Computed values

Q: What does DFT (PBEsol) give for the vacancy-mediated W self-diffusion jump in W (wolfram) (space group Im-3m) (2.74 Å jump with fractional vector 0.5, 0.5, 0.5) (remark: not checked against measurements)?
A: The migration barrier is 1.86 eV.

Task: estimate the RPBE result for the vacancy-mediated Si self-diffusion jump in Mo5Si3 (pentamolybdenum trisilicide) (space group I4/mcm) (3.79 Å jump with fractional vector -0.17, -0.33, 0.25, from the 8h Si site to the 4a Si site) (remark: not checked against measurements).
Answer: migration barrier 5.31 eV and backward hop barrier 4.68 eV

Task: estimate the r2SCAN meta-GGA result for the vacancy-mediated Al self-diffusion jump in Ru2Al3 (space group I4/mmm) (2.77 Å jump with fractional vector 0, 0, -0.19, from the 2a Al site to the 4e Al site) (remark: not checked against measurements).
Answer: migration barrier 2.07 eV and backward hop barrier 0.71 eV

Task: estimate the DFT (PBEsol) result for the exchange of a solute In atom with a neighboring Ag vacancy in Ag (metallic silver) (space group Fm-3m) (2.9 Å jump with fractional vector 0, 0.5, 0.5) (remark: not checked against measurements).
Answer: migration barrier 0.48 eV

Q: What does RPBE give for the exchange of a solute V atom with a neighboring Mo vacancy in Mo (molybdenum) (space group Im-3m) (2.73 Å jump with fractional vector 0.5, 0.5, 0.5) (remark: not checked against measurements)?
A: The migration barrier is 1.20 eV.

Q: What does RPBE give for the vacancy-mediated Si self-diffusion jump in CaSi2 (calcium disilicide) (space group R-3m) (2.43 Å jump with fractional vector -0.33, 0.33, -0.03, from the 6c Si site whose nearest neighbor is Si at 2.43 Å to an equivalent one) (remark: not checked against measurements)?
A: The migration barrier is 0.65 eV.

Task: estimate the r2SCAN meta-GGA result for the jump of one host Si atom into a neighboring Si vacancy in TaSi2 (space group P6222) (2.83 Å jump with fractional vector 0.32, -0.37, 0) (remark: not checked against measurements).
Answer: migration barrier 0.50 eV

Task: estimate the RPBE result for the vacancy-mediated Zr self-diffusion jump in ZrSi2 (zirconium disilicide) (space group Cmcm) (3.69 Å jump with fractional vector -1, 0, 0) (remark: not checked against measurements).
Answer: migration barrier 4.92 eV

Q: What does DFT (PBEsol) give for the vacancy-mediated Si self-diffusion jump in Pd2Si (dipalladium silicide) (space group P-62m) (3.5 Å jump with fractional vector 0, 0, 1, from the 1b Si site to an equivalent one) (remark: not checked against measurements; the crystal distorts easily, so it may depend on the cell; may depend on the cell's size; another atom leaves its site on the way)?
A: The migration barrier is 2.58 eV.

Q: What does r2SCAN meta-GGA give for the vacancy-mediated Al self-diffusion jump in Ni5Al3 (space group Cmmm) (3.28 Å jump with fractional vector 0, -0.44, 0, from the 4j Al site to an equivalent one, with the a axis shorter than b) (remark: not checked against measurements)?
A: The migration barrier is 3.17 eV.

Task: estimate the RPBE result for the jump of one solute W atom into a neighboring Nb vacancy in Nb (space group Im-3m) (2.86 Å jump with fractional vector 0.5, 0.5, 0.5) (remark: not checked against measurements).
Answer: migration barrier 1.06 eV

Q: What does RPBE give for the jump of one host Si atom into a neighboring Si vacancy in PtSi (space group Pnma) (3.56 Å jump with fractional vector 0.14, -0.5, -0.5) (remark: not checked against measurements; the crystal distorts easily, so it may depend on the cell)?
A: The migration barrier is 1.33 eV.

Task: estimate the RPBE result for the jump of one host Au atom into a neighboring Au vacancy in AuAl (space group P21/m) (2.93 Å jump with fractional vector -0.38, -0.5, -0.01, from the 2e Au site whose nearest neighbor is Al at 2.59 Å to an equivalent one, cell with β = 92°) (remark: not checked against measurements).
Answer: migration barrier 0.70 eV

Task: estimate the r2SCAN meta-GGA result for the exchange of a solute Ni atom with a neighboring Ru vacancy in Ru (elemental ruthenium) (space group P63/mmc) (2.64 Å jump with fractional vector 0.33, 0.67, 0.5) (remark: not checked against measurements; not relaxed in its magnetic state).
Answer: migration barrier 1.64 eV

Q: What does r2SCAN meta-GGA give for the exchange of a solute Ru atom with a neighboring Ta vacancy in Ta (elemental tantalum) (space group Im-3m) (2.86 Å jump with fractional vector 0.5, 0.5, 0.5) (remark: not checked against measurements)?
A: The migration barrier is 1.43 eV.

Task: estimate the r2SCAN meta-GGA result for the vacancy-mediated Pd self-diffusion jump in Pd2Al3 (space group P-3m1) (4.3 Å jump with fractional vector 0.33, 0.67, 0.69) (remark: not checked against measurements; the jump passes through an intermediate minimum).
Answer: migration barrier 2.15 eV

Task: estimate the RPBE result for the vacancy-mediated Si self-diffusion jump in Ru2Si (space group Pnma) (3.47 Å jump with fractional vector -0.5, 0, -0.3) (remark: not checked against measurements).
Answer: migration barrier 2.94 eV

Task: estimate the RPBE result for the exchange of a solute Ge atom with a neighboring Rh vacancy in Rh (elemental rhodium) (space group Fm-3m) (2.69 Å jump with fractional vector 0, 0.5, 0.5) (remark: not checked against measurements).
Answer: migration barrier 0.40 eV

Task: estimate the r2SCAN meta-GGA result for the exchange of a solute Ir atom with a neighboring Cu vacancy in Cu (copper) (space group Fm-3m) (2.53 Å jump with fractional vector 0, 0.5, 0.5) (remark: not checked against measurements).
Answer: migration barrier 1.35 eV

Task: estimate the DFT (PBEsol) result for the vacancy-mediated Lu self-diffusion jump in Al2Lu (space group Fd-3m) (3.34 Å jump with fractional vector 0.25, 0.25, 0.25) (remark: not checked against measurements).
Answer: migration barrier 0.89 eV

Task: estimate the r2SCAN meta-GGA result for the jump of one solute Mn atom into a neighboring Au vacancy in Au (space group Fm-3m) (2.92 Å jump with fractional vector 0, 0.5, 0.5) (remark: not checked against measurements).
Answer: migration barrier 0.55 eV

Q: What does DFT (PBEsol) give for the jump of one host Si atom into a neighboring Si vacancy in W5Si3 (space group I4/mcm) (3.79 Å jump with fractional vector 0.33, -0.17, -0.25, from the 4a Si site to the 8h Si site) (remark: not checked against measurements)?
A: The migration barrier is 4.94 eV and the backward hop barrier is 5.71 eV.

Task: estimate the r2SCAN meta-GGA result for the vacancy-mediated Al self-diffusion jump in CuAl (space group C2/m) (2.87 Å jump with fractional vector 0.16, -0.5, -0.04, from the 2d Al site to the 4i Al site whose nearest neighbor is Cu at 2.43 Å, cell with β = 125°) (remark: not checked against measurements).
Answer: migration barrier 0.34 eV and backward hop barrier 0.76 eV

Task: estimate the r2SCAN meta-GGA result for the vacancy-mediated Si self-diffusion jump in CaSi (calcium monosilicide) (space group Cmcm) (3.9 Å jump with fractional vector 0, 0, -1) (remark: not checked against measurements).
Answer: migration barrier 2.17 eV

Task: estimate the r2SCAN meta-GGA result for the exchange of a solute Ge atom with a neighboring Al vacancy in Al (aluminium) (space group Fm-3m) (2.83 Å jump with fractional vector 0, 0.5, 0.5) (remark: not checked against measurements).
Answer: migration barrier 0.45 eV

Q: What does RPBE give for the vacancy-mediated Al self-diffusion jump in Al3Ti (titanium trialuminide) (space group I4/mmm) (2.87 Å jump with fractional vector 0, -0.5, -0.25, from the 2b Al site to the 4d Al site, D022 structure) (remark: not checked against measurements)?
A: The migration barrier is 0.86 eV and the backward hop barrier is 1.15 eV.

Task: estimate the r2SCAN meta-GGA result for the vacancy-mediated Rh self-diffusion jump in RhSi (rhodium monosilicide) (space group Pnma) (3.09 Å jump with fractional vector 0, -1, 0) (remark: not checked against measurements).
Answer: migration barrier 2.78 eV

Task: estimate the r2SCAN meta-GGA result for the vacancy-mediated Zr self-diffusion jump in Al3Zr (zirconium trialuminide) (space group Pm-3m) (4.09 Å jump with fractional vector 1, 0, 0) (remark: not checked against measurements; may depend on the cell's size; another atom leaves its site on the way).
Answer: migration barrier 5.40 eV

Q: What does r2SCAN meta-GGA give for the vacancy-mediated Pt self-diffusion jump in Pt2Al3 (space group P-3m1) (2.98 Å jump with fractional vector 0.33, 0.67, -0.33) (remark: not checked against measurements)?
A: The migration barrier is 3.14 eV.

Q: What does r2SCAN meta-GGA give for the vacancy-mediated Si self-diffusion jump in Ni2Si (dinickel silicide) (space group Pnma) (3.2 Å jump with fractional vector 0.42, -0.5, -0.23) (remark: not checked against measurements)?
A: The migration barrier is 2.73 eV.

Task: estimate the r2SCAN meta-GGA result for the vacancy-mediated Si self-diffusion jump in CoSi (cobalt monosilicide) (space group P213) (2.71 Å jump with fractional vector -0.19, 0.31, 0.5) (remark: not checked against measurements; not relaxed in its magnetic state).
Answer: migration barrier 1.07 eV

Q: What does DFT (PBEsol) give for the vacancy-mediated Al self-diffusion jump in CuAl2 (copper dialuminide) (space group I4/mcm) (3.07 Å jump with fractional vector -0.32, 0, -0.5) (remark: not checked against measurements)?
A: The migration barrier is 1.10 eV.